When an O atom (bonded to 3 Hf at 2.06 to 2.19 Å; 3.7 Å from the defect's centre; 1.9 Å into the amorphous HfO2 from the interface) at a Ge dangling bond (backed by three Ge) (charge 0; spin moment 1 μB; 0.4 Å into the Ge from the interface) in a stack of HfO2/Ge(001) interface is calculated with r2SCAN ΔSCF on HSE06 geometries (remark: atoms' shifts narrowly missed their lab check; one small model of the interface; the mean of any spin-split line; includes a wider rearrangement of the stack), the defect-induced shift in the O 1s binding energy of the same atom is 0.28 eV.